Simulation summary

At the r2SCAN level, CaZrAs2 [R3m] shows a Zr 4d PDOS per atom integrated over occupied states of 2.8, an As 4s PDOS per atom integrated over occupied states of 1.7, a DOS-weighted average of E − E_F over occupied As 4s states of -10.60 eV, an As 4p PDOS per atom integrated over occupied states of 4.2 and a DOS-weighted average of E − E_F over occupied As 4p states of -2.54 eV. At the r2SCAN level, Sn4OF6 [P2_12_12_1] shows a F 2p PDOS per atom integrated over occupied states of 5.6 and a band center ε_2p − E_VBM of occupied F states of -4.38 eV. According to r2SCAN, ZrMn4Ge6 [Fmm2] has a shear modulus μ of 51.4 GPa, a modulus of elasticity in tension of 131 GPa, a Poisson's coefficient ν of 0.27, a mass per unit volume of 7.05 g cm⁻³, a bulk modulus of 96.8 GPa and a universal elastic anisotropy (A_U) of 0.36. According to r2SCAN+rVV10, Y4PTe3 [Cmmm] has a phosphorus electric field gradient (V_zz) of -0.58 ×10²¹ V/m² and an asymmetry parameter η of the P EFG tensor of 0.61. According to r2SCAN, Ca2Pt6GeAs [Pmmn] has a heat of formation of -0.77 eV atom⁻¹. At the r2SCAN level, Sc3Ir2Si4 [C2/m] shows a mean Sc Bader volume of 10.9 Å^3, a mean Ir Bader volume of 24.2 Å^3 and a mean Si Bader volume of 16.8 Å^3. According to r2SCAN, Ca2LaIrO6 [P2_1/c] has a Drude plasma energy ħΩ_p of 0.21 eV, a v_F,rms of 0.85 ×10⁵ m/s, a lowest free-carrier plasma energy of 0.14 eV, a highest plasma frequency ω_p in any direction of 0.25 eV, a figure of merit ρλ along the optimal transport axis of 847 ×10⁻¹⁶ Ω m² and a charge-current spin polarization P_j of -100 %. At the r2SCAN level, HfTi2N3 [Immm] shows a Hf 5d PDOS per atom integrated over occupied states of 2.3, a DOS-weighted average of E − E_F over occupied Hf 5d states of -5.11 eV, a Ti 3d PDOS per atom integrated over occupied states of 2.5, a DOS-weighted average of E − E_F over occupied Ti 3d states of -3.71 eV, a N 2p PDOS per atom integrated over occupied states of 4.2 and a DOS-weighted average of E − E_F over occupied N 2p states of -5.55 eV. At the r2SCAN+rVV10 level, C2H7N3O3 [Pna21] shows an electron effective mass of 7.60 m₀. According to r2SCAN, half-Heusler MgNiSb has a compression modulus of 93 GPa. At the r2SCAN level, Ag3In2Sn [Cmcm] shows a nearest-neighbour Ag–Ag distance of 2.82 Å, a shortest Ag–In bond length of 2.86 Å and a shortest Ag–Sn bond length of 2.89 Å. At the r2SCAN level, Ba2HfZrN4 [P4mm] shows a Pugh's ductility index (B/G) of 2.50, a v_l of 4.94 km s⁻¹, a shear sound velocity of 2.52 km s⁻¹, an average sound velocity of 2.83 km s⁻¹, a Debye characteristic temperature of 321 K and a minimum lattice thermal conductivity κ_min of 0.81 W/(m K). At the r2SCAN level, CeW2Si2C [P4/mmm] shows a mean imaginary dielectric constant ε₂ due to interband transitions at wavelengths of 800 to 2500 nm of 39. At the r2SCAN level, Ca6Ag2Sn7 [C2/m] shows a heat of formation of -0.61 eV atom⁻¹. According to r2SCAN, Pd12ZnAl3 [P4/mmm] has a Pd 4d PDOS per atom integrated over occupied states of 9.3, a DOS-weighted average of E − E_F over occupied Pd 4d states of -2.79 eV, a Zn 3d PDOS per atom integrated over occupied states of 10, a DOS-weighted average of E − E_F over occupied Zn 3d states of -6.93 eV, an Al 3p PDOS per atom integrated over occupied states of 1.9 and a DOS-weighted average of E − E_F over occupied Al 3p states of -3.90 eV. According to r2SCAN+rVV10, TlCuRhBr6 [C2] has a magnitude of m_s(Cu) with SOC of 0.48 μ_B. At the r2SCAN level, Ti10FeSb5 [I422] shows an iron electric field gradient (V_zz) of 1.74 ×10²¹ V/m² and an asymmetry parameter η of the Fe EFG tensor of 0.14. At the r2SCAN level, La3CrWO6S3 [P6_3/m] shows a C11 of 194 GPa, a C12 of 77.7 GPa, a C13 of 59.1 GPa, a C33 of 206 GPa and a C44 of 53.8 GPa. At the r2SCAN level, AgAlCr4S8 [F-43m] shows a shear modulus μ of 37.7 GPa, a modulus of elasticity in tension of 99.5 GPa, a Poisson's coefficient ν of 0.32, a mass per unit volume of 3.88 g cm⁻³, a bulk modulus of 92.2 GPa and a universal elastic anisotropy (A_U) of 0.13. At the r2SCAN with spin–orbit coupling level, FrNbS4 [C2/c] shows a hole-band spin splitting of 0.00 meV, a spin-splitting parameter α of the valence band of 0.00 eV Å, a spin-splitting energy ΔE (CB) of 0.00 meV and a linear spin-splitting coefficient of the conduction band of 0.00 eV Å. According to r2SCAN, CoIr2Te6 [C2/m] has a ρ × λ (worst axis) of 97.4 ×10⁻¹⁶ Ω m² and a charge-current spin polarization P_j of 60 %. At the r2SCAN level, Cs3La(N3)6 [P-1] shows a C44 of 8.4 GPa, a C55 of 11.8 GPa, a C66 of 7.0 GPa, a C14 of -1.7 GPa, a C15 of -4.3 GPa and a C16 of 0.2 GPa. According to r2SCAN, CaPd2GeSi [I4mm] (remark: metallic, and in good metals electrons carry most of the heat) has a κ_e (Wiedemann–Franz, 300 K) of 35 W/(m K), a Pugh's ductility index (B/G) of 2.66, a v_l of 4.93 km s⁻¹, a shear sound velocity of 2.47 km s⁻¹, an average sound velocity of 2.77 km s⁻¹, a Debye characteristic temperature of 315 K and a minimum lattice thermal conductivity κ_min of 0.80 W/(m K). According to r2SCAN+rVV10, CsNaTcI6 [P312] has a splitting between the top valence band and the next same-spin band of 0.00 eV.